Calculated properties

amorphous In-Ga-Zn-O (In:Ga:Zn = 4:2:3), O atom (neighbours Zn at 1.89 Å (which has 4 O), In at 2.20 Å (3 O), In at 2.21 Å (6 O), In at 2.25 Å (6 O); 3.64 Å from the defect) at an O vacancy holding one H (charge 0; as H on metal; the missing O was bonded to 2 In and 1 Zn; nearest metals Zn at 1.9 Å, In at 1.9 Å, In at 2.9 Å, In at 2.9 Å and Ga at 3.2 Å); HSE06 on r2SCAN geometries (remark: not checked against measurements; a learned potential made the glass; this form is never the stable one in HSE06); ¹⁷O isotropic hyperfine coupling constant: -50.2 MHz; ¹⁷O hyperfine principal value (smallest in magnitude): -35.1 MHz; principal value of A(¹⁷O) with the second-largest magnitude: -35.2 MHz; oxygen-17 principal hyperfine parameter A of largest magnitude: -80.5 MHz
amorphous In-Ga-Zn-O (In:Ga:Zn = 3:2:1), O atom (neighbours Ga at 1.88 Å (which has 4 O), Zn at 2.01 Å (4 O), In at 2.38 Å (6 O), In at 2.51 Å (6 O); 3.45 Å from the defect) at an O vacancy holding one H (charge 0; as H on metal; the missing O was bonded to 4 In; nearest metals In at 2.1 Å, In at 2.1 Å, In at 2.1 Å, In at 2.6 Å and In at 2.9 Å); r2SCAN (remark: not checked against measurements; a learned potential made the glass; it may ionize in a larger cell; this form is never the stable one in HSE06); ¹⁷O isotropic hyperfine coupling constant: -87.0 MHz; ¹⁷O hyperfine principal value (smallest in magnitude): -70.0 MHz; principal value of A(¹⁷O) with the second-largest magnitude: -71.0 MHz; oxygen-17 principal hyperfine parameter A of largest magnitude: -120 MHz
amorphous InGaZnO4, O atom (neighbours Ga at 1.84 Å (which has 4 O), Ga at 1.90 Å (4 O), In at 2.24 Å (4 O); 3.72 Å from the defect) at an O vacancy holding one H (charge 0; as H on metal; the missing O was bonded to 3 In and 1 Zn; nearest metals Zn at 1.8 Å, In at 1.9 Å, In at 2.3 Å, In at 2.3 Å and Ga at 3.5 Å); r2SCAN (remark: not checked against measurements; a learned potential made the glass; it may ionize in a larger cell; this form is never the stable one in HSE06); ¹⁷O isotropic hyperfine coupling constant: -61.7 MHz; ¹⁷O hyperfine principal value (smallest in magnitude): -56.0 MHz; principal value of A(¹⁷O) with the second-largest magnitude: -56.1 MHz; oxygen-17 principal hyperfine parameter A of largest magnitude: -72.8 MHz
Ga-Zn-O in the amorphous phase (Ga:Zn at. ratio 1:1), O atom (neighbours Ga at 1.85 Å (which has 4 O), Ga at 1.90 Å (4 O), Ga at 1.93 Å (3 O); 3.18 Å from the defect) at an O vacancy holding one H (charge 0; as H on metal; the missing O was bonded to 1 Ga and 3 Zn; nearest metals Zn at 1.8 Å, Zn at 1.9 Å, Ga at 1.9 Å, Ga at 2.9 Å and Zn at 3.0 Å); LAK on r2SCAN geometries (remark: not checked against measurements; a learned potential made the glass; it may ionize in a larger cell; this form is never the stable one in HSE06); ¹⁷O isotropic hyperfine coupling constant: -110 MHz; ¹⁷O hyperfine principal value (smallest in magnitude): -102 MHz; principal value of A(¹⁷O) with the second-largest magnitude: -103 MHz; oxygen-17 principal hyperfine parameter A of largest magnitude: -125 MHz
Ga-Zn-O in the amorphous phase (Ga:Zn at. ratio 1:2), O atom (neighbours Ga at 1.86 Å (which has 4 O), Ga at 1.98 Å (5 O), Zn at 2.02 Å (3 O); 2.98 Å from the defect) at an O vacancy holding one H (charge 0; as H on metal; the missing O was bonded to 1 Ga and 3 Zn; nearest metals Ga at 2.0 Å, Zn at 2.0 Å, Zn at 2.3 Å, Zn at 2.4 Å and Ga at 3.6 Å); HSE06 on r2SCAN geometries (remark: not checked against measurements; a learned potential made the glass; this form is never the stable one in HSE06); ¹⁷O isotropic hyperfine coupling constant: -52.4 MHz; ¹⁷O hyperfine principal value (smallest in magnitude): -42.5 MHz; principal value of A(¹⁷O) with the second-largest magnitude: -42.8 MHz; oxygen-17 principal hyperfine parameter A of largest magnitude: -71.9 MHz
amorphous In-Ga-Zn-O (In:Ga:Zn = 1:4:1), O atom (neighbours Ga at 1.87 Å (which has 5 O), Ga at 1.90 Å (4 O), Ga at 1.90 Å (3 O); 2.95 Å from the defect) at an O vacancy with one H 2.3 Å away (charge 0; as H on metal; the missing O was bonded to 1 In and 2 Ga; the metals nearest to the vacant site are Ga at 1.7 Å, Ga at 2.0 Å, In at 2.2 Å, Zn at 3.1 Å and Ga at 3.2 Å); LAK on r2SCAN geometries (remark: not checked against measurements; a learned potential made the glass; this form is never the stable one in HSE06); ¹⁷O isotropic hyperfine coupling constant: -68.2 MHz; ¹⁷O hyperfine principal value (smallest in magnitude): -59.3 MHz; principal value of A(¹⁷O) with the second-largest magnitude: -59.4 MHz; oxygen-17 principal hyperfine parameter A of largest magnitude: -85.8 MHz
amorphous In-Ga-Zn-O (In:Ga:Zn = 5:1:6), O atom (neighbours In at 2.05 Å (which has 3 O), In at 2.10 Å (6 O), In at 2.19 Å (6 O); 3.58 Å from the defect) at an O vacancy with one H 2.7 Å away (charge 0; as H on metal; the missing O was bonded to 2 In and 2 Zn; the metals nearest to the vacant site are In at 2.0 Å, Zn at 2.0 Å, In at 2.2 Å, Zn at 2.7 Å and Ga at 3.6 Å); LAK on r2SCAN geometries (remark: not checked against measurements; a learned potential made the glass; this form is never the stable one in HSE06); ¹⁷O isotropic hyperfine coupling constant: -38.9 MHz; ¹⁷O hyperfine principal value (smallest in magnitude): -26.3 MHz; principal value of A(¹⁷O) with the second-largest magnitude: -26.6 MHz; oxygen-17 principal hyperfine parameter A of largest magnitude: -63.7 MHz
Ga-Zn-O in the amorphous phase (Ga:Zn at. ratio 2:1), O atom (neighbours Ga at 1.84 Å (which has 4 O), Ga at 1.85 Å (4 O), Ga at 2.14 Å (3 O); 3.83 Å from the defect) at an O vacancy holding one H (charge 0; as H on metal; the missing O was bonded to 2 Ga and 1 Zn; nearest metals Ga at 1.8 Å, Zn at 2.0 Å, Ga at 2.4 Å, Ga at 2.6 Å and Zn at 3.2 Å); HSE06 on r2SCAN geometries (remark: not checked against measurements; a learned potential made the glass; it may ionize in a larger cell; this form is never the stable one in HSE06); ¹⁷O isotropic hyperfine coupling constant: -103 MHz; ¹⁷O hyperfine principal value (smallest in magnitude): -94.0 MHz; principal value of A(¹⁷O) with the second-largest magnitude: -95.0 MHz; oxygen-17 principal hyperfine parameter A of largest magnitude: -119 MHz
In-Ga-O in the amorphous phase (In:Ga at. ratio 1:2), O atom (neighbours Ga at 1.85 Å (which has 4 O), Ga at 1.97 Å (4 O), Ga at 2.35 Å (5 O), In at 2.42 Å (6 O); 2.65 Å from the defect) at an O vacancy (charge +1; the missing O was bonded to 1 In and 2 Ga; nearest metals Ga at 2.0 Å, In at 2.0 Å, Ga at 2.5 Å, Ga at 3.0 Å and Ga at 3.4 Å); r2SCAN (remark: not checked against measurements; a learned potential made the glass; this form is never the stable one in HSE06); ¹⁷O isotropic hyperfine coupling constant: -39.6 MHz; ¹⁷O hyperfine principal value (smallest in magnitude): -30.9 MHz; principal value of A(¹⁷O) with the second-largest magnitude: -31.2 MHz; oxygen-17 principal hyperfine parameter A of largest magnitude: -56.8 MHz
amorphous In-Ga-Zn-O (In:Ga:Zn = 2:3:1), O atom (neighbours Ga at 1.82 Å (which has 4 O), Ga at 1.83 Å (3 O), In at 2.22 Å (6 O); 4.03 Å from the defect) at an O vacancy holding one H (charge 0; as H on metal; the missing O was bonded to 3 In; nearest metals In at 2.0 Å, In at 2.1 Å, Ga at 2.4 Å, In at 2.6 Å and Ga at 3.1 Å); r2SCAN (remark: not checked against measurements; a learned potential made the glass; it may ionize in a larger cell; this form is never the stable one in HSE06); ¹⁷O isotropic hyperfine coupling constant: -48.1 MHz; ¹⁷O hyperfine principal value (smallest in magnitude): -35.5 MHz; principal value of A(¹⁷O) with the second-largest magnitude: -35.9 MHz; oxygen-17 principal hyperfine parameter A of largest magnitude: -72.9 MHz
In-Ga-O in the amorphous phase (In:Ga at. ratio 1:5), O atom (neighbours Ga at 1.85 Å (which has 4 O), Ga at 1.89 Å (4 O), Ga at 1.94 Å (3 O); 3.32 Å from the defect) at an O vacancy with one H 2.1 Å away (charge 0; as H on metal; the missing O was bonded to 3 Ga; the metals nearest to the vacant site are Ga at 1.7 Å, Ga at 2.2 Å, Ga at 2.4 Å, Ga at 3.2 Å and Ga at 3.4 Å); r2SCAN (remark: not checked against measurements; a learned potential made the glass; this form is never the stable one in HSE06); ¹⁷O isotropic hyperfine coupling constant: -89.0 MHz; ¹⁷O hyperfine principal value (smallest in magnitude): -78.0 MHz; principal value of A(¹⁷O) with the second-largest magnitude: -79.0 MHz; oxygen-17 principal hyperfine parameter A of largest magnitude: -110 MHz
amorphous In-Ga-Zn-O (In:Ga:Zn = 1:1:2), O atom (neighbours Zn at 1.98 Å (which has 5 O), Zn at 2.03 Å (3 O), Ga at 2.05 Å (5 O), In at 2.09 Å (4 O); 2.38 Å from the defect) at an O vacancy with one H 4.7 Å away (charge 0; as H on metal; the missing O was bonded to 1 In and 2 Zn; the metals nearest to the vacant site are In at 1.6 Å, Zn at 2.2 Å, Zn at 2.4 Å, Zn at 3.1 Å and Ga at 3.4 Å); LAK on r2SCAN geometries (remark: not checked against measurements; a learned potential made the glass; it may ionize in a larger cell; this form is never the stable one in HSE06); ¹⁷O isotropic hyperfine coupling constant: -49.6 MHz; ¹⁷O hyperfine principal value (smallest in magnitude): -34.8 MHz; principal value of A(¹⁷O) with the second-largest magnitude: -35.2 MHz; oxygen-17 principal hyperfine parameter A of largest magnitude: -78.8 MHz
In-Zn-O in the amorphous phase (In:Zn at. ratio 5:1), O atom (neighbours In at 2.10 Å (which has 5 O), In at 2.13 Å (6 O), In at 2.25 Å (6 O), In at 2.42 Å (5 O); 3.06 Å from the defect) at an O vacancy with one H 3.6 Å away (charge 0; as H on metal; the missing O was bonded to 4 In; the metals nearest to the vacant site are In at 2.0 Å, In at 2.2 Å, In at 2.4 Å, In at 2.5 Å and In at 3.5 Å); HSE06 on r2SCAN geometries (remark: not checked against measurements; a learned potential made the glass; it may ionize in a larger cell; this form is never the stable one in HSE06); ¹⁷O isotropic hyperfine coupling constant: -49.6 MHz; ¹⁷O hyperfine principal value (smallest in magnitude): -41.8 MHz; principal value of A(¹⁷O) with the second-largest magnitude: -42.2 MHz; oxygen-17 principal hyperfine parameter A of largest magnitude: -64.8 MHz
amorphous In-Ga-Zn-O (In:Ga:Zn = 4:1:1), O atom (neighbours Zn at 1.97 Å (which has 4 O), In at 2.09 Å (5 O), In at 2.09 Å (3 O); 3.5 Å from the defect) at an O vacancy with one H 4.2 Å away (charge 0; as H on metal; the missing O was bonded to 1 In and 2 Ga; the metals nearest to the vacant site are In at 1.9 Å, Zn at 2.0 Å, In at 2.4 Å, In at 2.5 Å and Ga at 3.4 Å); r2SCAN (remark: not checked against measurements; a learned potential made the glass; the structure isn't a minimum in HSE06; this form is never the stable one in HSE06); ¹⁷O isotropic hyperfine coupling constant: -35.3 MHz; ¹⁷O hyperfine principal value (smallest in magnitude): -22.9 MHz; principal value of A(¹⁷O) with the second-largest magnitude: -23.3 MHz; oxygen-17 principal hyperfine parameter A of largest magnitude: -59.7 MHz
In-Zn-O in the amorphous phase (In:Zn at. ratio 2:1), O atom (neighbours Zn at 2.09 Å (which has 5 O), Zn at 2.14 Å (5 O), In at 2.22 Å (6 O), In at 2.25 Å (5 O); 2.76 Å from the defect) at an O vacancy with one H 3.6 Å away (charge 0; as H on metal; the missing O was bonded to 3 In; the metals nearest to the vacant site are In at 2.0 Å, In at 2.0 Å, In at 2.7 Å, In at 3.4 Å and In at 3.5 Å); HSE06 on r2SCAN geometries (remark: not checked against measurements; a learned potential made the glass; it may ionize in a larger cell; this form is never the stable one in HSE06); ¹⁷O isotropic hyperfine coupling constant: -40.3 MHz; ¹⁷O hyperfine principal value (smallest in magnitude): -31.1 MHz; principal value of A(¹⁷O) with the second-largest magnitude: -31.6 MHz; oxygen-17 principal hyperfine parameter A of largest magnitude: -58.3 MHz
amorphous In-Ga-Zn-O (In:Ga:Zn = 5:1:3), O atom (neighbours Ga at 1.82 Å (which has 3 O), Ga at 1.83 Å (4 O), Zn at 2.08 Å (5 O); 3.19 Å from the defect) at an O vacancy holding one H (charge 0; as H on metal; the missing O was bonded to 1 Ga and 2 Zn; nearest metals Zn at 1.6 Å, Zn at 2.0 Å, Ga at 2.3 Å, In at 3.1 Å and Ga at 3.4 Å); LAK on r2SCAN geometries (remark: not checked against measurements; a learned potential made the glass; it may ionize in a larger cell; this form is never the stable one in HSE06); ¹⁷O isotropic hyperfine coupling constant: -57.1 MHz; ¹⁷O hyperfine principal value (smallest in magnitude): -48.6 MHz; principal value of A(¹⁷O) with the second-largest magnitude: -48.9 MHz; oxygen-17 principal hyperfine parameter A of largest magnitude: -74.0 MHz
amorphous In-Ga-Zn-O (In:Ga:Zn = 3:1:2), O atom (neighbours Ga at 1.86 Å (which has 4 O), Ga at 1.88 Å (4 O), Ga at 1.89 Å (3 O); 3.09 Å from the defect) at an O vacancy with one H 3.6 Å away (charge 0; as H on metal; the missing O was bonded to 3 In and 1 Ga; the metals nearest to the vacant site are Zn at 1.7 Å, Ga at 1.8 Å, In at 2.5 Å, Zn at 2.9 Å and Zn at 3.5 Å); r2SCAN (remark: not checked against measurements; a learned potential made the glass; this form is never the stable one in HSE06); ¹⁷O isotropic hyperfine coupling constant: -62.5 MHz; ¹⁷O hyperfine principal value (smallest in magnitude): -53.2 MHz; principal value of A(¹⁷O) with the second-largest magnitude: -53.6 MHz; oxygen-17 principal hyperfine parameter A of largest magnitude: -80.6 MHz
In-Ga-O in the amorphous phase (In:Ga at. ratio 1:1), O atom (neighbours Ga at 1.82 Å (which has 4 O), Ga at 1.87 Å (4 O), In at 2.14 Å (5 O); 2.8 Å from the defect) at an O vacancy (charge +1; the missing O was bonded to 1 In and 2 Ga; nearest metals Ga at 1.6 Å, In at 2.1 Å, Ga at 2.8 Å, In at 3.4 Å and Ga at 3.5 Å); LAK on r2SCAN geometries (remark: not checked against measurements; a learned potential made the glass); ¹⁷O isotropic hyperfine coupling constant: -47.5 MHz; ¹⁷O hyperfine principal value (smallest in magnitude): -40.5 MHz; principal value of A(¹⁷O) with the second-largest magnitude: -40.6 MHz; oxygen-17 principal hyperfine parameter A of largest magnitude: -61.4 MHz
amorphous In-Ga-Zn-O (In:Ga:Zn = 1:3:6), O atom (neighbours Zn at 2.06 Å (which has 4 O), Zn at 2.08 Å (5 O), In at 2.11 Å (5 O), In at 2.14 Å (4 O); 2.78 Å from the defect) at an O vacancy holding one H (charge 0; as H on metal; the missing O was bonded to 3 In and 1 Zn; nearest metals Zn at 2.3 Å, In at 2.3 Å, In at 2.3 Å, In at 2.6 Å and In at 3.0 Å); HSE06 on r2SCAN geometries (remark: not checked against measurements; a learned potential made the glass; it may ionize in a larger cell; this form is never the stable one in HSE06); ¹⁷O isotropic hyperfine coupling constant: -71.7 MHz; ¹⁷O hyperfine principal value (smallest in magnitude): -61.5 MHz; principal value of A(¹⁷O) with the second-largest magnitude: -62.1 MHz; oxygen-17 principal hyperfine parameter A of largest magnitude: -91.4 MHz